At the DFT-LDA level, an epsilon-TiH2(101) slab (5.0 Å slab) shows a D(E) averaged from about 0.2 eV below to about 0.2 eV above EF of 0.700 states/eV per atom.

According to PBE+D3(BJ), a freestanding sheet of MoReS4 (Pmma) (layer number N = 1) has a D(E) averaged from about 0.2 eV below to about 0.2 eV above EF of 0.506 states/eV per atom.

At the PBE+D3(BJ) level, a Ca2N(11-20) slab (R-3m) (3.6 Å slab) (remark: doubtful) shows a D(E) averaged from about 0.2 eV below to about 0.2 eV above EF of 0.356 states/eV per atom.

At the GGA-PBEsol level, a CoNiSi4(101) slab (P4/mmm) (9.2 Å slab) shows a D(E) averaged from about 0.2 eV below to about 0.2 eV above EF of 0.220 states/eV per atom.

At the GGA-PBEsol level, an ordered Hf0.5Ti0.5N(110) slab (P4/mmm) (4.4 Å slab) shows a D(E) averaged from about 0.2 eV below to about 0.2 eV above EF of 0.534 states/eV per atom.

At the GGA-PBEsol level, NbP (P-6m2) (remark: doubtful) shows a D(E) averaged from about 0.2 eV below to about 0.2 eV above EF of 0.275 states/eV per atom.

According to r²SCAN, a Ti3Pd5(110) slab (P4/mmm) (9.3 Å slab) has a D(E) averaged from about 0.2 eV below to about 0.2 eV above EF of 0.791 states/eV per atom.

According to r²SCAN, a rutile WO2(100) slab (5.0 Å slab) has a D(E) averaged from about 0.2 eV below to about 0.2 eV above EF of 0.487 states/eV per atom.

At the GGA-PBE level, an ordered Hf0.5Ti0.5Si2(010) slab (Amm2) (5.4 Å slab) shows a D(E) averaged from about 0.2 eV below to about 0.2 eV above EF of 0.765 states/eV per atom.

According to r²SCAN, a Ti2AlN MAX phase(11-20) slab (6.0 Å slab) has a D(E) averaged from about 0.2 eV below to about 0.2 eV above EF of 0.622 states/eV per atom.

At the GGA-PBEsol level, a ZnSnBi2(11-20) slab (R3m) (9.2 Å slab) (remark: doubtful) shows a D(E) averaged from about 0.2 eV below to about 0.2 eV above EF of 0.174 states/eV per atom.

At the optB86b-vdW level, a PdSe2(010) slab (Pa-3) (12.5 Å slab) shows a D(E) averaged from about 0.2 eV below to about 0.2 eV above EF of 0.461 states/eV per atom.

At the revPBE level, WGeSi (I4mm) shows a D(E) averaged from about 0.2 eV below to about 0.2 eV above EF of 0.170 states/eV per atom and an average band velocity magnitude at EF of 4.819 10⁵ m/s.

At the GGA-PBEsol level, a Se(110) slab (Pbam) (10.9 Å slab) (remark: doubtful) shows a D(E) averaged from about 0.2 eV below to about 0.2 eV above EF of 0.423 states/eV per atom.

At the PW91 level, an orthorhombic Ni2Si(100) slab (9.8 Å slab) shows a D(E) averaged from about 0.2 eV below to about 0.2 eV above EF of 0.479 states/eV per atom.

At the DFT-LDA level, a slab model of the (0001) surface of Li5In4 (~9 Å slab cut parallel to {111} of the cubic parent structure, with Zn occupying the outermost Li sites) (remark: doubtful) shows a D(E) averaged from about 0.2 eV below to about 0.2 eV above EF of 0.329 states/eV per atom.

According to GGA-PBEsol, a LuReNiAl(110) slab (F-43m) (8.9 Å slab) has a D(E) averaged from about 0.2 eV below to about 0.2 eV above EF of 1.043 states/eV per atom.

At the DFT-LDA level, the (010) surface of CaAg (Cmcm) (11.4 Å film) (remark: doubtful) shows a D(E) averaged from about 0.2 eV below to about 0.2 eV above EF of 0.667 states/eV per atom.

At the GGA-PBE level, zinc-blende Sn0.5Ge0.5 (remark: doubtful) shows a D(E) averaged from about 0.2 eV below to about 0.2 eV above EF of 0.038 states/eV per atom.

According to GGA-PBEsol, a SrCo2As2(101) slab (I4/mmm) (7.4 Å slab) has a D(E) averaged from about 0.2 eV below to about 0.2 eV above EF of 0.562 states/eV per atom and a maximum site-projected spin moment of 0.000 Bohr magnetons.

At the GGA-PBEsol level, a slab model of the (100) surface of Fe2Ni3 (roughly 7 Å in thickness, corresponding to a {211} face of the cubic parent) shows a D(E) averaged from about 0.2 eV below to about 0.2 eV above EF of 1.057 states/eV per atom, a spin polarization near the Fermi level of -66.76 % and a maximum site-projected spin moment of 2.879 Bohr magnetons.

At the r2SCAN+rVV10 level, the (001) surface of Pd2Ga (Pnma) (11.7 Å film) shows a D(E) averaged from about 0.2 eV below to about 0.2 eV above EF of 0.383 states/eV per atom.

According to GGA-PBEsol, a Co2PdNi(11-20) slab (R-3m) (5.1 Å slab) has a D(E) averaged from about 0.2 eV below to about 0.2 eV above EF of 1.354 states/eV per atom, a spin polarization near the Fermi level of -66.86 % and a maximum site-projected spin moment of 1.894 Bohr magnetons.

According to vdW-DF-C09, a PtPd2Hg(010) slab (C2/m) (8.7 Å slab) has a D(E) averaged from about 0.2 eV below to about 0.2 eV above EF of 1.111 states/eV per atom.